First-principles data

compound; symmetry; functional; result
CeNiSb; P63/mmc; r2SCAN; net magnetization 0.0 μB per atom
VRa11O13; Pm; r2SCAN+U; enthalpy of formation -2.6 eV/atom